Formula	Space group	Case	Method	Remark	Result
cesium calcium cadmium oxide (Cs2CaCd2O4)	No. 12	sulfur atom occupying an oxygen lattice site (SO) (6-fold site), 1 in 12	SevenNet-l3i5 (machine-learned potential)	-	energy of substitution 1.0 eV
rhombohedral lanthanum aluminium oxide	-	palladium atom occupying an aluminum lattice site (PdAl), 1 in 8	DFT (r2SCAN)	-	total spin moment per cell 1 μ_B; maximum local spin moment 0.651 μ_B
La2FeAlO6	C2/m	Zn substituting for Al, 1 in 4	DFT-PBEsol	not the ground state	total spin moment per cell 19 μ_B; maximum local spin moment 3.790 μ_B
In2Sb4Te9	No. 8	2D sheet, 1 layer	r2SCAN+D4	doubtful	conduction band minimum below the vacuum level 4.6 eV
Ir-Co-Pt compound IrCo6Pt	No. 187	neutral cobalt vacancy defect (VCo) (site 1 of 2), 24-atom cell	DFT (r2SCAN)	-	near-Fermi-level density of states (DOS, window half-width ≈ 0.4 eV) 0.803 states/eV per atom; spin polarization near EF -58.80 %; total spin moment per cell 36.17 μ_B; maximum local spin moment 2.099 μ_B
rhodium antimonide (Rh2Sb)	No. 62	(100) face, 5.7 Å film	hybrid DFT (HSE06)	-	E_vac − EF 4.7 eV
Ba2SrZn	-	(110) film, about 8 Å thick	DFT-PBEsol	-	E_vac − EF 2.5 eV
Mo-Ru-Co compound MoRu2Co	No. 187	-	hybrid DFT (HSE06)	doubtful: the run may have ended in a false, metastable or unconverged electronic or spin state	magnetic moment 0.7 Bohr magnetons per atom